{"compound": "hafnium (Hf)", "space_group": "P63/mmc", "system": "H_i diffusion, tunneling neglected, along the fastest diffusion direction, almost isotropic", "method": "PBEsol + harmonic transition-state theory on rescaled r²SCAN geometries and vibrations", "remark": "the same calculation in r2SCAN missed its lab check on activation energies", "base-10 logarithm of the diffusivity D (m²/s) at 100 °C": -12.7, "base-10 logarithm of the diffusivity D (m²/s) at 400 °C": -9.8, "base-10 logarithm of the diffusivity D (m²/s) at 800 °C": -8.4, "effective activation energy of diffusivity, −k_B d(ln D)/d(1/T), at 400 °C [eV]": 0.48, "log10 of the diffusion pre-exponential factor D_0 (m²/s) at 400 °C": -6.1}
{"compound": "titanium disilicide (TiSi2)", "space_group": "Fddd", "system": "B_i diffusion, a < b < c setting, along [001], the slowest diffusion direction", "method": "PBEsol + harmonic transition-state theory on rescaled r²SCAN geometries and vibrations", "remark": "not checked against measurements", "base-10 logarithm of the diffusivity D (m²/s) at 100 °C": -32.6, "base-10 logarithm of the diffusivity D (m²/s) at 400 °C": -20.7, "base-10 logarithm of the diffusivity D (m²/s) at 800 °C": -15.2, "effective activation energy of diffusivity, −k_B d(ln D)/d(1/T), at 400 °C [eV]": 1.97, "log10 of the diffusion pre-exponential factor D_0 (m²/s) at 400 °C": -6.0}
{"compound": "cobalt (Co)", "space_group": "P63/mmc", "system": "H_i diffusion, ferromagnetic, no tunneling, in the slowest direction, nearly isotropic", "method": "r²SCAN + harmonic transition-state theory on rescaled RPBE geometries and vibrations", "remark": "the same calculation in RPBE missed its lab check on activation energies; this functional tends to overestimate metals' moments", "base-10 logarithm of the diffusivity D (m²/s) at 100 °C": -14.6, "base-10 logarithm of the diffusivity D (m²/s) at 400 °C": -10.8, "base-10 logarithm of the diffusivity D (m²/s) at 800 °C": -9.1, "effective activation energy of diffusivity, −k_B d(ln D)/d(1/T), at 400 °C [eV]": 0.62, "log10 of the diffusion pre-exponential factor D_0 (m²/s) at 400 °C": -6.2}
{"compound": "RuSi", "space_group": "Pm-3m", "system": "H migration by the interstitial mechanism, no tunneling", "method": "RPBE + harmonic transition-state theory on rescaled r²SCAN geometries and vibrations", "remark": "not checked against measurements; rough, as the barrier is comparable to kT; most of the impurity would be trapped at vacancies, so a measured diffusivity would be lower", "base-10 logarithm of the diffusivity D (m²/s) at 100 °C": -8.4, "base-10 logarithm of the diffusivity D (m²/s) at 400 °C": -7.6, "base-10 logarithm of the diffusivity D (m²/s) at 800 °C": -7.3, "effective activation energy of diffusivity, −k_B d(ln D)/d(1/T), at 400 °C [eV]": 0.12, "log10 of the diffusion pre-exponential factor D_0 (m²/s) at 400 °C": -6.8}
{"compound": "tantalum diboride (TaB2)", "space_group": "P6/mmm", "system": "H_i diffusion, over-barrier hopping only, D_min direction [001]", "method": "RPBE + harmonic transition-state theory on rescaled r²SCAN geometries and vibrations", "remark": "not checked against measurements; the real crystal is probably full of vacancies, unlike this ideal one; most of the impurity would be trapped at vacancies, so a measured diffusivity would be lower", "base-10 logarithm of the diffusivity D (m²/s) at 100 °C": -20.9, "base-10 logarithm of the diffusivity D (m²/s) at 400 °C": -14.2, "base-10 logarithm of the diffusivity D (m²/s) at 800 °C": -11.0, "effective activation energy of diffusivity, −k_B d(ln D)/d(1/T), at 400 °C [eV]": 1.13, "log10 of the diffusion pre-exponential factor D_0 (m²/s) at 400 °C": -5.7}
{"compound": "RuO2", "space_group": "P42/mnm", "system": "H migration by the interstitial mechanism, no tunneling, in the slowest direction, within the (001) plane", "method": "r²SCAN + harmonic transition-state theory", "remark": "not checked against measurements; run without spin, though r2SCAN would give the crystal moments", "base-10 logarithm of the diffusivity D (m²/s) at 100 °C": -23.0, "base-10 logarithm of the diffusivity D (m²/s) at 400 °C": -15.5, "base-10 logarithm of the diffusivity D (m²/s) at 800 °C": -11.9, "effective activation energy of diffusivity, −k_B d(ln D)/d(1/T), at 400 °C [eV]": 1.26, "log10 of the diffusion pre-exponential factor D_0 (m²/s) at 400 °C": -6.0}
{"compound": "trinickel aluminide (Ni3Al)", "space_group": "Pm-3m", "system": "Cl_i diffusion", "method": "r²SCAN + harmonic transition-state theory", "remark": "not checked against measurements; run without spin, though r2SCAN would give the crystal moments; the small cell strains the interstitial, raising its energy; the small cell strains the saddle, raising its energy; most of the impurity would be trapped at vacancies, so a measured diffusivity would be lower", "base-10 logarithm of the diffusivity D (m²/s) at 100 °C": -22.5, "base-10 logarithm of the diffusivity D (m²/s) at 400 °C": -15.5, "base-10 logarithm of the diffusivity D (m²/s) at 800 °C": -12.3, "effective activation energy of diffusivity, −k_B d(ln D)/d(1/T), at 400 °C [eV]": 1.16, "log10 of the diffusion pre-exponential factor D_0 (m²/s) at 400 °C": -6.8}
{"compound": "palladium silicide (Pd2Si)", "space_group": "P-62m", "system": "N_i diffusion, along [001], the fastest diffusion direction", "method": "r²SCAN+rVV10 + harmonic transition-state theory on rescaled r²SCAN geometries and vibrations", "remark": "not checked against measurements; one saddle of the network is mostly a move of host atoms, with an assumed prefactor", "base-10 logarithm of the diffusivity D (m²/s) at 100 °C": -22.1, "base-10 logarithm of the diffusivity D (m²/s) at 400 °C": -15.3, "base-10 logarithm of the diffusivity D (m²/s) at 800 °C": -12.2, "effective activation energy of diffusivity, −k_B d(ln D)/d(1/T), at 400 °C [eV]": 1.13, "log10 of the diffusion pre-exponential factor D_0 (m²/s) at 400 °C": -6.8}
{"compound": "Al3Ru2", "space_group": "I4/mmm", "system": "O_i diffusion, fast-diffusion direction, parallel to the (001) plane", "method": "PBEsol + harmonic transition-state theory on rescaled r²SCAN geometries and vibrations", "remark": "not checked against measurements", "base-10 logarithm of the diffusivity D (m²/s) at 100 °C": -11.3, "base-10 logarithm of the diffusivity D (m²/s) at 400 °C": -9.1, "base-10 logarithm of the diffusivity D (m²/s) at 800 °C": -8.1, "effective activation energy of diffusivity, −k_B d(ln D)/d(1/T), at 400 °C [eV]": 0.36, "log10 of the diffusion pre-exponential factor D_0 (m²/s) at 400 °C": -6.4}
{"compound": "gold (Au)", "space_group": "Fm-3m", "system": "O_i diffusion", "method": "r²SCAN + harmonic transition-state theory", "remark": "this method missed its lab check on diffusivities; most of the impurity would be trapped at vacancies, so a measured diffusivity would be lower", "base-10 logarithm of the diffusivity D (m²/s) at 100 °C": -13.6, "base-10 logarithm of the diffusivity D (m²/s) at 400 °C": -10.3, "base-10 logarithm of the diffusivity D (m²/s) at 800 °C": -8.8, "effective activation energy of diffusivity, −k_B d(ln D)/d(1/T), at 400 °C [eV]": 0.54, "log10 of the diffusion pre-exponential factor D_0 (m²/s) at 400 °C": -6.3}
{"compound": "AlOs", "space_group": "Pm-3m", "system": "C_i diffusion", "method": "RPBE + harmonic transition-state theory on rescaled r²SCAN geometries and vibrations", "remark": "not checked against measurements", "base-10 logarithm of the diffusivity D (m²/s) at 100 °C": -28.0, "base-10 logarithm of the diffusivity D (m²/s) at 400 °C": -18.3, "base-10 logarithm of the diffusivity D (m²/s) at 800 °C": -13.9, "effective activation energy of diffusivity, −k_B d(ln D)/d(1/T), at 400 °C [eV]": 1.60, "log10 of the diffusion pre-exponential factor D_0 (m²/s) at 400 °C": -6.4}
{"compound": "niobium trialuminide (NbAl3)", "space_group": "I4/mmm", "system": "O_i diffusion, fast-diffusion direction, parallel to the (001) plane", "method": "PBEsol + harmonic transition-state theory on rescaled r²SCAN geometries and vibrations", "remark": "not checked against measurements", "base-10 logarithm of the diffusivity D (m²/s) at 100 °C": -15.1, "base-10 logarithm of the diffusivity D (m²/s) at 400 °C": -11.2, "base-10 logarithm of the diffusivity D (m²/s) at 800 °C": -9.5, "effective activation energy of diffusivity, −k_B d(ln D)/d(1/T), at 400 °C [eV]": 0.64, "log10 of the diffusion pre-exponential factor D_0 (m²/s) at 400 °C": -6.5}
{"compound": "iridium (Ir)", "space_group": "Fm-3m", "system": "F_i diffusion", "method": "PBEsol + harmonic transition-state theory on rescaled r²SCAN geometries and vibrations", "remark": "not checked against measurements; most of the impurity would be trapped at vacancies, so a measured diffusivity would be lower", "base-10 logarithm of the diffusivity D (m²/s) at 100 °C": -23.0, "base-10 logarithm of the diffusivity D (m²/s) at 400 °C": -15.4, "base-10 logarithm of the diffusivity D (m²/s) at 800 °C": -11.9, "effective activation energy of diffusivity, −k_B d(ln D)/d(1/T), at 400 °C [eV]": 1.26, "log10 of the diffusion pre-exponential factor D_0 (m²/s) at 400 °C": -6.0}
{"compound": "WN", "space_group": "Pm-3m", "system": "H migration by the interstitial mechanism, no tunneling", "method": "PBEsol + harmonic transition-state theory on rescaled r²SCAN geometries and vibrations", "remark": "not checked against measurements", "base-10 logarithm of the diffusivity D (m²/s) at 100 °C": -28.0, "base-10 logarithm of the diffusivity D (m²/s) at 400 °C": -17.9, "base-10 logarithm of the diffusivity D (m²/s) at 800 °C": -13.2, "effective activation energy of diffusivity, −k_B d(ln D)/d(1/T), at 400 °C [eV]": 1.68, "log10 of the diffusion pre-exponential factor D_0 (m²/s) at 400 °C": -5.3}
{"compound": "tungsten (W)", "space_group": "Im-3m", "system": "F_i diffusion", "method": "r²SCAN + harmonic transition-state theory", "remark": "not checked against measurements; most of the impurity would be trapped at vacancies, so a measured diffusivity would be lower", "base-10 logarithm of the diffusivity D (m²/s) at 100 °C": -11.6, "base-10 logarithm of the diffusivity D (m²/s) at 400 °C": -9.5, "base-10 logarithm of the diffusivity D (m²/s) at 800 °C": -8.6, "effective activation energy of diffusivity, −k_B d(ln D)/d(1/T), at 400 °C [eV]": 0.34, "log10 of the diffusion pre-exponential factor D_0 (m²/s) at 400 °C": -7.0}
{"compound": "titanium carbide (TiC)", "space_group": "Fm-3m", "system": "H_i diffusion, quantum tunnelling not included", "method": "PBEsol + harmonic transition-state theory on rescaled r²SCAN geometries and vibrations", "remark": "not checked against measurements; most of the impurity would be trapped at vacancies, so a measured diffusivity would be lower", "base-10 logarithm of the diffusivity D (m²/s) at 100 °C": -8.9, "base-10 logarithm of the diffusivity D (m²/s) at 400 °C": -7.8, "base-10 logarithm of the diffusivity D (m²/s) at 800 °C": -7.2, "effective activation energy of diffusivity, −k_B d(ln D)/d(1/T), at 400 °C [eV]": 0.21, "log10 of the diffusion pre-exponential factor D_0 (m²/s) at 400 °C": -6.2}
{"compound": "rhodium silicide (RhSi)", "space_group": "Pnma", "system": "H_i diffusion, tunneling neglected, along the fastest diffusion direction, almost isotropic", "method": "PBEsol + harmonic transition-state theory on rescaled r²SCAN geometries and vibrations", "remark": "not checked against measurements", "base-10 logarithm of the diffusivity D (m²/s) at 100 °C": -11.7, "base-10 logarithm of the diffusivity D (m²/s) at 400 °C": -9.2, "base-10 logarithm of the diffusivity D (m²/s) at 800 °C": -8.2, "effective activation energy of diffusivity, −k_B d(ln D)/d(1/T), at 400 °C [eV]": 0.40, "log10 of the diffusion pre-exponential factor D_0 (m²/s) at 400 °C": -6.2}
{"compound": "rhodium aluminide (RhAl)", "space_group": "Pm-3m", "system": "O_i diffusion", "method": "r²SCAN + harmonic transition-state theory", "remark": "not checked against measurements; most of the impurity would be trapped at vacancies, so a measured diffusivity would be lower", "base-10 logarithm of the diffusivity D (m²/s) at 100 °C": -11.4, "base-10 logarithm of the diffusivity D (m²/s) at 400 °C": -9.3, "base-10 logarithm of the diffusivity D (m²/s) at 800 °C": -8.3, "effective activation energy of diffusivity, −k_B d(ln D)/d(1/T), at 400 °C [eV]": 0.36, "log10 of the diffusion pre-exponential factor D_0 (m²/s) at 400 °C": -6.6}
{"compound": "cobalt aluminide (CoAl)", "space_group": "Pm-3m", "system": "F_i diffusion", "method": "r²SCAN + harmonic transition-state theory", "remark": "not checked against measurements; run without spin, though r2SCAN would give the crystal moments; most of the impurity would be trapped at vacancies, so a measured diffusivity would be lower", "base-10 logarithm of the diffusivity D (m²/s) at 100 °C": -9.8, "base-10 logarithm of the diffusivity D (m²/s) at 400 °C": -8.5, "base-10 logarithm of the diffusivity D (m²/s) at 800 °C": -7.9, "effective activation energy of diffusivity, −k_B d(ln D)/d(1/T), at 400 °C [eV]": 0.22, "log10 of the diffusion pre-exponential factor D_0 (m²/s) at 400 °C": -6.9}
{"compound": "rhodium metal (Rh)", "space_group": "Fm-3m", "system": "He_i diffusion", "method": "r²SCAN+rVV10 + harmonic transition-state theory on rescaled r²SCAN geometries and vibrations", "remark": "not checked against measurements; rough, as the barrier is comparable to kT; most of the impurity would be trapped at vacancies, so a measured diffusivity would be lower", "base-10 logarithm of the diffusivity D (m²/s) at 100 °C": -9.5, "base-10 logarithm of the diffusivity D (m²/s) at 400 °C": -8.6, "base-10 logarithm of the diffusivity D (m²/s) at 800 °C": -8.2, "effective activation energy of diffusivity, −k_B d(ln D)/d(1/T), at 400 °C [eV]": 0.15, "log10 of the diffusion pre-exponential factor D_0 (m²/s) at 400 °C": -7.4}
{"compound": "single B atom inserted into amorphous MoN", "system": "average over structural realizations, tunnelling omitted", "method": "r²SCAN + harmonic transition-state theory", "remark": "not checked against measurements; the chain of hops may not join up in DFT; for H in metallic glasses such barriers are mostly above the measured ones; a learned potential made the glass; may be off by several orders of magnitude", "lg(D/(m²·s⁻¹)) at 25 °C": -52.2, "lg(D/(m²·s⁻¹)) at 100 °C": -43.0, "lg(D/(m²·s⁻¹)) at 400 °C": -26.8}
{"compound": "Pd", "space_group": "Fm-3m", "system": "C migration by the interstitial mechanism", "method": "RPBE + harmonic transition-state theory on rescaled r²SCAN geometries and vibrations", "remark": "the same calculation in r2SCAN missed its lab check on diffusivities; run without spin, though r2SCAN would give the crystal moments", "base-10 logarithm of the diffusivity D (m²/s) at 100 °C": -22.0, "base-10 logarithm of the diffusivity D (m²/s) at 400 °C": -14.9, "base-10 logarithm of the diffusivity D (m²/s) at 800 °C": -11.7, "effective activation energy of diffusivity, −k_B d(ln D)/d(1/T), at 400 °C [eV]": 1.16, "log10 of the diffusion pre-exponential factor D_0 (m²/s) at 400 °C": -6.2}
{"compound": "an extra O atom in amorphous Ta36Si14N50", "system": "mean over cells, no tunneling", "method": "RPBE + harmonic transition-state theory on rescaled r²SCAN geometries and vibrations", "remark": "not checked against measurements; one hop may have a higher saddle; the chain of hops may not join up in DFT; the glass itself settled at a site, which makes this unsure; a cell of the glass isn't fully settled; leaves out a cell with no converged saddle; for H in metallic glasses such barriers are mostly above the measured ones; a learned potential made the glass; may be off by several orders of magnitude", "lg(D/(m²·s⁻¹)) at 25 °C": -48.0, "lg(D/(m²·s⁻¹)) at 100 °C": -39.7, "lg(D/(m²·s⁻¹)) at 400 °C": -25.0}
{"compound": "single O atom inserted into amorphous Mo2C", "system": "average over structural realizations, tunnelling omitted", "method": "PBEsol + harmonic transition-state theory on rescaled r²SCAN geometries and vibrations", "remark": "not checked against measurements; for H in metallic glasses such barriers are mostly above the measured ones; a learned potential made the glass; may be off by several orders of magnitude", "lg(D/(m²·s⁻¹)) at 25 °C": -48.2, "lg(D/(m²·s⁻¹)) at 100 °C": -39.8, "lg(D/(m²·s⁻¹)) at 400 °C": -25.1}
{"compound": "titanium aluminide (TiAl)", "space_group": "P4/mmm", "system": "C_i diffusion, along [001], the slowest diffusion direction", "method": "r²SCAN+rVV10 + harmonic transition-state theory on rescaled r²SCAN geometries and vibrations", "remark": "not checked against measurements; run without spin, though r2SCAN would give the crystal moments; reaching this path from the most stable site may cost more", "base-10 logarithm of the diffusivity D (m²/s) at 100 °C": -41.6, "base-10 logarithm of the diffusivity D (m²/s) at 400 °C": -25.3, "base-10 logarithm of the diffusivity D (m²/s) at 800 °C": -17.8, "effective activation energy of diffusivity, −k_B d(ln D)/d(1/T), at 400 °C [eV]": 2.70, "log10 of the diffusion pre-exponential factor D_0 (m²/s) at 400 °C": -5.1}
{"compound": "copper dialuminide (CuAl2)", "space_group": "I4/mcm", "system": "F_i diffusion, slowest axis, ∥ (001) plane", "method": "RPBE + harmonic transition-state theory on rescaled r²SCAN geometries and vibrations", "remark": "not checked against measurements", "base-10 logarithm of the diffusivity D (m²/s) at 100 °C": -22.0, "base-10 logarithm of the diffusivity D (m²/s) at 400 °C": -14.9, "base-10 logarithm of the diffusivity D (m²/s) at 800 °C": -11.6, "effective activation energy of diffusivity, −k_B d(ln D)/d(1/T), at 400 °C [eV]": 1.18, "log10 of the diffusion pre-exponential factor D_0 (m²/s) at 400 °C": -6.1}
{"compound": "Al3Ni2", "space_group": "P-3m1", "system": "O_i diffusion, fast-diffusion direction, parallel to the (001) plane", "method": "RPBE + harmonic transition-state theory on rescaled r²SCAN geometries and vibrations", "remark": "not checked against measurements; a lower path may have been missed; reaching this path from the most stable site may cost more", "base-10 logarithm of the diffusivity D (m²/s) at 100 °C": -17.8, "base-10 logarithm of the diffusivity D (m²/s) at 400 °C": -13.2, "base-10 logarithm of the diffusivity D (m²/s) at 800 °C": -11.1, "effective activation energy of diffusivity, −k_B d(ln D)/d(1/T), at 400 °C [eV]": 0.76, "log10 of the diffusion pre-exponential factor D_0 (m²/s) at 400 °C": -7.5}
{"compound": "trinickel silicide (Ni3Si)", "space_group": "Pm-3m", "system": "H_i diffusion, quantum tunnelling not included", "method": "r²SCAN + harmonic transition-state theory", "remark": "not checked against measurements", "base-10 logarithm of the diffusivity D (m²/s) at 100 °C": -23.9, "base-10 logarithm of the diffusivity D (m²/s) at 400 °C": -15.5, "base-10 logarithm of the diffusivity D (m²/s) at 800 °C": -11.7, "effective activation energy of diffusivity, −k_B d(ln D)/d(1/T), at 400 °C [eV]": 1.40, "log10 of the diffusion pre-exponential factor D_0 (m²/s) at 400 °C": -5.1}
{"compound": "single F atom inserted into amorphous TiN", "system": "average over structural realizations, tunnelling omitted", "method": "PBEsol + harmonic transition-state theory on rescaled r²SCAN geometries and vibrations", "remark": "not checked against measurements; a cell of the glass isn't fully settled; a most stable site has a host atom moved to another place, and a lower one may have been missed; for H in metallic glasses such barriers are mostly above the measured ones; a learned potential made the glass; may be off by several orders of magnitude", "lg(D/(m²·s⁻¹)) at 25 °C": -55.2, "lg(D/(m²·s⁻¹)) at 100 °C": -45.5, "lg(D/(m²·s⁻¹)) at 400 °C": -28.3}
{"compound": "titanium trialuminide (TiAl3)", "space_group": "I4/mmm", "system": "N_i diffusion, fast-diffusion direction, parallel to the (001) plane", "method": "r²SCAN + harmonic transition-state theory", "remark": "not checked against measurements", "base-10 logarithm of the diffusivity D (m²/s) at 100 °C": -25.7, "base-10 logarithm of the diffusivity D (m²/s) at 400 °C": -17.0, "base-10 logarithm of the diffusivity D (m²/s) at 800 °C": -13.0, "effective activation energy of diffusivity, −k_B d(ln D)/d(1/T), at 400 °C [eV]": 1.44, "log10 of the diffusion pre-exponential factor D_0 (m²/s) at 400 °C": -6.3}
{"compound": "titanium (Ti)", "space_group": "P63/mmc", "system": "B_i diffusion, along [001], the slowest diffusion direction", "method": "RPBE + harmonic transition-state theory on rescaled r²SCAN geometries and vibrations", "remark": "the same calculation in r2SCAN missed its lab check on diffusivities", "base-10 logarithm of the diffusivity D (m²/s) at 100 °C": -24.1, "base-10 logarithm of the diffusivity D (m²/s) at 400 °C": -15.9, "base-10 logarithm of the diffusivity D (m²/s) at 800 °C": -12.0, "effective activation energy of diffusivity, −k_B d(ln D)/d(1/T), at 400 °C [eV]": 1.38, "log10 of the diffusion pre-exponential factor D_0 (m²/s) at 400 °C": -5.5}
{"compound": "AlN2Ti", "space_group": "I41/amd", "system": "H_i diffusion, over-barrier hopping only, D_min direction [001]", "method": "PBEsol + harmonic transition-state theory on rescaled r²SCAN geometries and vibrations", "remark": "not checked against measurements; most of the impurity would be trapped at vacancies, so a measured diffusivity would be lower", "base-10 logarithm of the diffusivity D (m²/s) at 100 °C": -9.9, "base-10 logarithm of the diffusivity D (m²/s) at 400 °C": -8.4, "base-10 logarithm of the diffusivity D (m²/s) at 800 °C": -7.7, "effective activation energy of diffusivity, −k_B d(ln D)/d(1/T), at 400 °C [eV]": 0.24, "log10 of the diffusion pre-exponential factor D_0 (m²/s) at 400 °C": -6.5}